First-principles data

| crystal | symmetry | theory | result |
|---|---|---|---|
| NaAg3O2 (sodium silver oxide) | #72 | r²SCAN | ΔEf -0.57 eV per atom |
| Ni9Se2S6 | I4/mmm | GGA-PBE | volume 15.5 Å³/atom |
| Fe(OH)2F | #5 | HSE | calculated bandgap energy 4.16 eV |
| LiLa2SbO6 | P21/c | HSE | calculated bandgap energy 6.08 eV |
| rock-salt EuO | - | PBEsol with Hubbard-I f levels | calculated electronic gap Eg in the Hubbard-I treatment, where it is closed or a 4f state defines it 0.9 eV |
| Re2Be3Si | P63/mmc | r²SCAN | bulk elastic modulus 259 GPa |
| Zr2Rh3Si (zirconium rhodium silicide) | #166 | r²SCAN | volume 15.9 Å³/atom |
| intermetallic ZrNiAl | #189 | GGA-PBE | calculated density 6.09 g/cc; ΔE vs. competing phases -62 meV per atom; atomisation energy per atom 5.45 eV per atom; DOS at the Fermi level 0.41 per eV per atom |
| Fe4Co5Ga | R-3m | r²SCAN | largest local moment 3.07 Bohr magnetons; magnetization 2.03 T; abs(P(EF)) 79 %; energy by which FM order is favored over the best competing order 61 meV per magnetic atom |
| Ni2ZrSi | P63/mmc | r2SCAN+rVV10 | volume 13.6 Å³/atom |
| Rb2ZnPdF6 | I4/m | r²SCAN | volume 15.8 Å³/atom |
| BaPt(CN)4 | #123 | derived from G₀W₀@HSE06 | G₀W₀ quasiparticle gap opening relative to HSE06 1.59 eV |